Simulation summary

IrSi3As2 (P1) / r2SCAN / NN Si–Si separation 2.33 angstrom / nearest-neighbour Ir–Si distance 2.34 angstrom / nearest-neighbour Si–As distance 2.35 angstrom
cubic YMgPdAu (F-43m) / r2SCAN / nearest-neighbour Mg–Pd distance 2.95 angstrom / nearest-neighbour Y–Au distance 2.95 angstrom / nearest-neighbour Y–Pd distance 2.95 angstrom
orthorhombic Sc2PtCuAl4 (Amm2) / r2SCAN / nearest-neighbour Cu–Al distance 2.48 angstrom / nearest-neighbour Pt–Al distance 2.52 angstrom / nearest-neighbour Sc–Cu distance 2.71 angstrom / nearest-neighbour Sc–Pt distance 2.74 angstrom
hexagonal La3ZnAl3Ge2 (P-62m) / r2SCAN / nearest-neighbour Zn–Al distance 2.76 angstrom / nearest-neighbour Al–Ge distance 2.93 angstrom / nearest-neighbour La–Zn distance 2.98 angstrom
Ba5Ti2As6 (Pbam) / r²SCAN+rVV10 / nearest-neighbour Ti–As distance 2.41 angstrom / nearest-neighbour Ba–As distance 3.21 angstrom
orthorhombic La2NiPdZn4 (Amm2) / r2SCAN / nearest-neighbour Ni–Zn distance 2.53 angstrom / nearest-neighbour La–Ni distance 2.66 angstrom / nearest-neighbour Pd–Zn distance 2.66 angstrom / nearest-neighbour La–Pd distance 2.75 angstrom
trigonal CeMnInCl6 (P-31c) / r²SCAN+U+rVV10 / nearest-neighbour Mn–Cl distance 2.55 angstrom / nearest-neighbour Ce–Cl distance 2.76 angstrom / nearest-neighbour In–Cl distance 3.13 angstrom
monoclinic C16H16N6 (P21/c) / r²SCAN+rVV10 / nearest-neighbour C–H distance 1.08 angstrom / nearest-neighbour C–N distance 1.33 angstrom / NN C–C separation 1.36 angstrom
rhombohedral Mn17S18 (R-3m) / r2SCAN / nearest-neighbour Mn–S distance 2.47 angstrom
orthorhombic Hf3Co2Ga3 (Cmcm) / r2SCAN / nearest-neighbour Co–Ga distance 2.35 angstrom / nearest-neighbour Hf–Co distance 2.63 angstrom
cubic Pd3Sn2S2 (I213) / r2SCAN / nearest-neighbour Pd–S distance 2.33 angstrom / nearest-neighbour Pd–Sn distance 2.69 angstrom
trigonal Cm2SnI2 (P-3m1) / r²SCAN+rVV10 / dNN(Cm–Sn) 3.10 angstrom / dNN(Cm–I) 3.23 angstrom
Cs7Nb(SO4)6 (R-3) / r2SCAN / nearest-neighbour S–O distance 1.46 angstrom / nearest-neighbour Nb–O distance 1.97 angstrom / nearest-neighbour Cs–O distance 2.97 angstrom
triclinic C4H22Cl3NdO10 (P-1) / r²SCAN+rVV10 / nearest-neighbour H–O distance 0.97 angstrom / nearest-neighbour H–C distance 1.09 angstrom / nearest-neighbour H–Cl distance 2.02 angstrom / nearest-neighbour Nd–O distance 2.43 angstrom
orthorhombic Sc3Zn11 (Immm) / r2SCAN / NN Zn–Zn separation 2.42 angstrom / nearest-neighbour Sc–Zn distance 2.90 angstrom
rhombohedral Ni2FeAsO6 (R3) / r²SCAN+U / nearest-neighbour As–O distance 1.81 angstrom / nearest-neighbour Fe–O distance 1.94 angstrom / nearest-neighbour Ni–O distance 2.02 angstrom
monoclinic V6Mo3Cr (P21/m) / r2SCAN / nearest-neighbour V–Cr distance 2.57 angstrom / nearest-neighbour V–Mo distance 2.58 angstrom / NN V–V separation 2.58 angstrom
rhombohedral Mn3TiS6 (R3) / r2SCAN / nearest-neighbour Ti–S distance 2.40 angstrom / nearest-neighbour Mn–S distance 2.41 angstrom
tetragonal La5Y4Sc (P4/mmm) / r2SCAN / nearest-neighbour La–Sc distance 3.47 angstrom / nearest-neighbour La–Y distance 3.64 angstrom
orthorhombic NbVMo3 (Cmcm) / r2SCAN / nearest-neighbour V–Mo distance 2.68 angstrom / NN Mo–Mo separation 2.71 angstrom / nearest-neighbour Nb–Mo distance 2.72 angstrom
triclinic C12H5Cl2N5O7 (P-1) / r²SCAN+rVV10 / nearest-neighbour C–H distance 1.08 angstrom / nearest-neighbour O–N distance 1.22 angstrom / NN N–N separation 1.28 angstrom / NN C–C separation 1.38 angstrom / nearest-neighbour C–Cl distance 1.71 angstrom
tetragonal ZnGa2Bi2 (P4/mbm) / r2SCAN / NN Ga–Ga separation 2.55 angstrom / nearest-neighbour Zn–Ga distance 2.55 angstrom / nearest-neighbour Ga–Bi distance 2.97 angstrom
trigonal Rb3Tl(SeO4)2 (P-3m1) / r2SCAN / nearest-neighbour Se–O distance 1.63 angstrom / nearest-neighbour Rb–O distance 2.70 angstrom / nearest-neighbour Tl–O distance 2.70 angstrom
trigonal Na2ThAs2 (P-3m1) / r²SCAN+rVV10 / nearest-neighbour Na–As distance 2.89 angstrom / nearest-neighbour Th–As distance 3.02 angstrom